First-principles data

crystal & space group & theory & G_Hill [GPa] & Young's modulus (Voigt–Reuss–Hill average) [GPa] & polycrystalline Poisson's ratio ν (Hill average) & v_L (polycrystal) [km/s] & polycrystalline transverse sound velocity [km/s] & Debye characteristic temperature from elastic data [K] \\
\hline
orthorhombic Ti2MgBaO6 & Pmm2, orthorhombic & MACE-MPA-0+D3(BJ) (machine-learned potential) & 39.69 & 97.63 & 0.230 & 5.043 & 2.986 & 416.8 \\